Calculated properties

| compound | space group | case | method | remark | result |
|---|---|---|---|---|---|
| N2SiZn | R3m, no. 160 | - | PBEsol | - | conduction-band effective mass 0.22 m_e |
| PtPdSi2 | P4/mmm | - | PBE | - | electronic density of states near the Fermi level (within about 0.2 eV) 0.371 states/eV per atom; Fermi-surface average of vF 8.098 10⁵ m/s |
| SnWO5 | Pm | -3.6% uniaxial strain along [001], other dimensions held | PBE | - | σ (uniaxial, tension positive) -6.491 GPa |
| TaNbP2O10 | Pm | - | PBEsol | - | mean atomic volume 12.2 Å^3/atom |
| HfO4Si | F-43m, no. 216 | cell parameters taken from TiSiO4 | HSE06 | - | calculated min. direct gap 7.566 eV |
| Al5InN3P3 | P3m1, no. 156 | - | PET-OMAD-S (machine-learned potential) | - | mean atomic volume 15.6 Å^3/atom |
| Ag6AuIn4Ni | Cm, no. 8 | (010)-plane biaxial strain: +2% | PBEsol | - | electronic density of states near the Fermi level (within about 0.4 eV) 0.358 states/eV per atom; E_strained − E_unstrained 5.360 meV/atom; mean in-plane normal stress in the tension-positive convention 2.356 GPa |
| Ag2CuSn | Pmm2, no. 25 | (001)-plane biaxial strain: +1% | PBE | doubtful: the k-mesh, or the interpolation on it, may be too coarse | electronic density of states near the Fermi level (within about 0.2 eV) 0.266 states/eV per atom |